r²SCAN gives tetragonal IrPtCu intermetallic (P4/nmm) an electronic density of states near the Fermi level (within about 0.2 eV) of 0.604 states/eV per atom. HSE06+D3 gives monoclinic Cl1 I2 Y1 (C2/m) a calculated E_gap of 4.04 eV.